Calculated properties

| compound | theory | E_v(film) - E_v(substrate) [eV] | E_c(film) - E_c(substrate) [eV] |
|---|---|---|---|
| Fm-3m CaF2(110)/P4bm Ba2TiSi2O8(110), fit 2 | r²SCAN+rVV10 with HSE06 band edges | -1.81 | 1.82 |
| P3_221 SiO2(10-10)/P4_2/mnm TiO2(110), fit 3 | r²SCAN+rVV10 with HSE06 band edges | -1.10 | 3.39 |
| P6_3/mmc InSe(0001)/C2/m As2Te3(100) | r²SCAN+rVV10 with HSE06 band edges | -0.721 | -0.265 |
| R-3m BaTiF6(01-12)/I23 Bi12GeO20(110) | r²SCAN+rVV10 with HSE06 band edges | -3.57 | -0.307 |
| Fm-3m SrCl2(111)/P6_3/mmc WSe2(0001) | r²SCAN+rVV10 with HSE06 band edges | -2.86 | 2.37 |
| Fm-3m LiBr(100)/P4/nmm Bi2OS2(001), fit 2 | r²SCAN+rVV10 with HSE06 band edges | -1.56 | 3.63 |
| P6_3/mmc GaS(0001)/P6_3/mmc MoS2(0001) | r²SCAN+rVV10 with HSE06 band edges | -0.430 | 0.401 |
| Fm-3m KCl(110)/R-3m RbLaO2(10-14), fit 2 | r²SCAN+rVV10 with HSE06 band edges | -2.06 | -0.212 |
| Fm-3m NaF(100) on R-3m LaCuO2(01-12) | r²SCAN+rVV10 with HSE06 band edges | -3.84 | 1.18 |
| Fm-3m CaF2(111)/Fm-3m CaS(100) | r²SCAN+rVV10 with HSE06 band edges | -4.29 | 1.81 |
| P6_3/mmc BN(0001)/P-3m1 Mg3Sb2(0001), fit 2 | r²SCAN+rVV10 with HSE06 band edges | -3.68 | 1.32 |
| P63mc InN(10-10) on Cm ScAl3N4(010) [wurtzite (11-20)] | r²SCAN+rVV10 with HSE06 band edges | 0.823 | -3.53 |